DFT results

With HSE06-D3(BJ)//r2SCAN+rVV10, we obtain for the reaction O-H* + TiCl4 → O-TiCl3* + HCl (first ligand exchange) on hydroxylated wurtzite ZnO(10-10), with 3.0 terminal OH, 3.0 bridging OH and 3.0 H2O per nm² (1.34 nm² supercell) (remark: r2SCAN+rVV10 missed its lab check on barriers; a lower path may exist; other bonds change too) a forward reaction barrier from the adsorbed state of 0.94 eV, a relative energy of the transition state (zero = separated reactants) of -0.75 eV, an Ea,rev (from adsorbed products) of 0.80 eV and an overall kinetic barrier for reaction and desorption (largest cumulative climb between any state and a later one) of 0.94 eV. With r2SCAN+rVV10, we obtain for InCl3 over Ru(0001) partly covered by a (2×2) O adlayer of one-quarter monolayer in hcp threefold hollows (adsorbed without dissociation, 0.99/nm²) (remark: not checked against measurements; partly dissociated, with a bond stretched by over 18%; counts from the monomer, though the vapour can be largely dimers; at best metastable, as a reacted form is lower in r2SCAN+rVV10) an electronic adsorption energy ΔE_ads, exothermic negative of -3.17 eV. Calculations on the gas-phase dissociative electron attachment e⁻ + InMe2(iBu) → InMe(iBu) + CH3⁻ with ωB97M-V//ωB97X-D3(BJ) (remark: not checked against measurements) yield a 0 K thermochemical threshold energy of 2.70 eV. Calculations on ilmenite-type AgTaO3 (stress-free) with DFT (PBEsol) (remark: not checked against measurements; the ilmenite-type cell's phonons weren't tested) yield a total energy referenced to the perovskite polymorph of 54.2 meV per formula unit. With PBEsol on r2SCAN+rVV10 geometries, we obtain for an MFM capacitor at V = 0 (film: Pca21 Hf0.5Zr0.5O2 (001), both electrodes: TiN (111) with Ti termination) (8 cation planes thick, ordered alloy, rock-salt TiN strained to fit the film, abrupt single-domain model, polarization counted from cubic fluorite, with 1 O removed for each outermost cation at its top interface, polarized away from the top interface) (remark: the same calculation in HSE06 missed its lab check; the film became distorted at an interface) an electron Schottky barrier height with polarization pointing away from the interface of 0.91 eV, a Φn (P pointing toward the interface) of 0.43 eV, a hole barrier Φh at the interface with negative bound polarization charge of 3.10 eV and a hole barrier height for polarization directed toward the interface of 3.58 eV. With DD-RSH-CAM, we obtain for an Y_Pb center in tetragonal perovskite lead titanium oxide (remark: this method missed its lab check) a (+/0) CTL above the VBM of 2.88 eV and a (+/0) CTL below the CBM of 1.00 eV. Calculations on the gas-phase electron–SiH3Br collision process yielding the SiH2Br⁺ fragment ion, a neutral H atom and 2 free electrons with B2GP-PLYP-D3(BJ)//ωB97X-D3(BJ) (remark: not checked against measurements) yield a 0 K thermochemical threshold energy of 11.50 eV. Calculations on bare cubic TaN(100), distorted (surface cell area 1.54 nm²) with r2SCAN+rVV10 (remark: a structure isn't fully relaxed; the ideal slab's distortion is peculiar to this cell) yield a workfunction of 3.34 eV. With DFT (PBEsol), we obtain for hexagonal close-packed sodium a lattice constant a of 3.720 Å and a unit-cell parameter c of 6.072 Å. In experiments on it, a = 3.767, c = 6.154 Å (hcp A3, below 51 K). With PW6B95-D3(BJ)//ωB97X-D3(BJ), we obtain for the encounter complex for gas-phase conversion of RhCl(CO)2 and AlH3 into RhH(CO)2 and AlH2Cl by ligand exchange (in the singlet electronic state) (remark: not checked against measurements) a H_rel (298 K, separated reactants as zero) of -149.1 kJ/mol. Calculations on the vapor-phase reaction between the acetylacetonato complex Ir(acac) and NH3 yielding IrH(acac)(NH2) (acac: acetylacetonate) with ωB97M-V//ωB97X-D3(BJ) (remark: this method missed its lab check on activation energies) yield an activation enthalpy at 298 K relative to the separated reactants on the singlet surface of -67.7 kJ/mol. Calculations on Cl adsorbed on clean Al(100), coverage 3.1 nm⁻² (1.27 nm² supercell) with r2SCAN+rVV10 (remark: a rebuilt layer, which a real surface needn't reach) yield a mean Bader charge on the unmodified surface, lifted Al bonded to 1 added Cl of 0.00 e, a mean length before the modification step of the back bonds to aluminum that remain intact, at a lifted surface aluminum atom bonded to 1 of the added chlorine atoms of 2.820 Å and an average length of the intact Al–Al back bonds after surface modification, for a lifted surface Al bonded to 1 added Cl of 2.649 Å. With PBE0-D3(BJ)//ωB97X-D3(BJ), we obtain for gaseous In(NCO)2 (name: bis(isocyanato)indium) (remark: not checked against measurements) a vertical IE of 8.99 eV, an IP_ad of 8.13 eV, a vertical first electron affinity of 2.81 eV, an electron affinity E(optimized neutral) − E(optimized anion) of 3.44 eV and an anion vertical electron detachment energy (VEDE) of 3.93 eV. Calculations on a Ga atom (neighbours O at 1.82, 1.83, 1.84 and 1.86 Å; nearest metal Ga at 3.04 Å; 2.51 Å from the defect) at interstitial H (charge 0; as H on metal; nearest metals Zn at 1.7 Å, In at 2.4 Å, Ga at 2.5 Å, Ga at 2.6 Å and In at 3.0 Å) in amorphous InGaZnO4 (cooled at 3 K/ps) with HSE06 on r2SCAN geometries (remark: a learned potential made the glass; this form is never the stable one in HSE06) yield a s-projected atomic spin population (PAW sphere) of -0.001 electrons, a l = 1 projected spin population in the atom's PAW augmentation sphere of -0.003 electrons and a d-orbital spin population in the atom's PAW sphere of -0.001 electrons. Calculations on the band of the symmetric N-H stretch of hydrogen-bonded NH2 bonded to Si (the higher in wavenumber of 2 such; 2 modes per cell) at the reacting site after the step N-MoF5* + NH3 → N-MoF4(NH2)* + HF (earlier: MoF6 binds at N-H and loses F as HF; one surface proton had also moved) on (0001)-oriented β-Si3N4 with 6.0 NH2 and 6.0 NH surface species per nm² (1.5 nm² surface cell) with r2SCAN+rVV10 (remark: not checked against measurements; the product may have lower forms) yield an integrated IR absorption intensity per cell, polarised along the surface normal of 16 km/mol. Calculations on cation-deficient wurtzite Al0.75Sc0.25N with 2.08% of cation sites vacant to compensate Si on 6.25% of cation sites ((0001) growth plane, +2% biaxial strain, one quasi-random Al32Sc12Si3N48 simulation cell, free of domain walls) with DFT (LDA) (remark: the same calculation in r2SCAN+rVV10 missed its lab check) yield a clamped-film piezoelectric coefficient d33,f along the film normal of 20.02 pm/V.